First-principles data

According to r²SCAN+rVV10, GdCa3Sb3 in Cc has an average Ca Bader charge of 1.38 e, an average Gd Bader charge of 1.57 e and an average Sb Bader charge of -1.91 e.

At the r²SCAN level, CuYLaSi3 in Fmmm shows an average La Bader charge of 1.43 e, an average Y Bader charge of 1.66 e, an average Cu Bader charge of -0.66 e and an average Si Bader charge of -0.81 e.